DFT results

According to PBEsol, BaSi₂ (P6/mmm) has a density of states within about 0.2 eV of the Fermi energy of 0.566 states/eV per atom, a mean magnitude of the group velocity on the Fermi surface of 5.555 10⁵ m/s, a VRH shear modulus G of 29.14 GPa, a modulus of elasticity (Hill average) of 74.57 GPa, a single-crystal elastic constant C11 of 84.77 GPa and a single-crystal elastic constant C12 of 53.33 GPa.

According to LDA, ZnS (P6₃mc) (initial symmetry P63mc, configuration 1) has a calculated lowest direct band-gap energy E_dir of 1.909 eV. Experimentally, ZnS (β, F-43m) has a band gap of 3.6 eV (0 K).

According to LDA, wurtzite AlAs (P6₃mc) (+1.5% shear, axes [0001] and [112̄0]) has a low-frequency dielectric constant of 11.5. In the lab, unstrained AlAs (zincblende, F-43m) shows a static permittivity of 10.06.

At the LAK level, ordered Si₀.₅Ge₀.₅ (P6₃/mmc) (remark: doubtful: it includes the strain energy of another functional's geometry) shows a total energy per atom referenced to the wurtzite (B4) structure of 570.6 meV atom⁻¹.